We ran HSE06 on a HfTiTaPd(110) slab [P4mm] (6.8 Å film) and found that its calculated band gap is 0.0 eV. We ran SG4 on ordered Ba0.5Sr0.5Co2P4 [P4/mmm] and found that its calculated band gap is 0.0 eV. We ran MGGAC on MgAl2Te4 [Ama2] and found that its calculated band gap is 2.1 eV. When a BaNi2Ga2(100) slab [I4/mmm] (8.3 Å film) is calculated with HSE06, the calculated band gap is 0.0 eV.